Computed values

[SevenNet-0 (machine-learned potential)] orthorhombic ordered AlP0.25As0.75 [Amm2, #38], neutral Al vacancy defect (Vac_Al) (next to 3 As and 1 P), 32-atom supercell, elemental reference states: E_form = 2.65 eV
[DFT-PBE] trigonal ordered WS0.25Se1.75 [P3m1, #156], vanadium-on-W substitution (site 1 of 4), 1 out of 12: calculated widest band gap in the vicinity of the Fermi level = 0.725 eV, calculated occupied-unoccupied gap = 0.000 eV
[PET-OMAD-S (machine-learned potential)] monoclinic Si4C3Ge [Cm, #8]: formation energy = 0.15 eV/atom
[DFT-PBE] BiSbI6, sheet: max. Γ phonon freq. (computed cell) = 157.6 cm^-1
[PBE+D3(BJ)] cubic ZnLiP [F-43m, #216], (110) surface plane, film thickness 6.1 Å (remark: doubtful: it includes the strain energy of another functional's geometry): E_surf = 0.96 J m-2
[DFT-PBEsol] orthorhombic GaPt2Sb [Pmn21, #31], (100) surface plane, film thickness 3.8 Å: avg. NN distance r_NN = 2.542 Å, distance between the top and bottom atomic planes of the slab = 3.045 Å, smallest interatomic separation = 2.508 Å
[MACE-MPA-0 (machine-learned potential)] hexagonal FeZr6S2 [P-62m, #189]: K_0 = 151 GPa
[DFT-PBEsol] orthorhombic PdK2O2 [Immm, #71], (010) surface plane, film thickness 5.3 Å: avg. NN distance r_NN = 2.199 Å, distance between the top and bottom atomic planes of the slab = 2.976 Å, smallest interatomic separation = 2.038 Å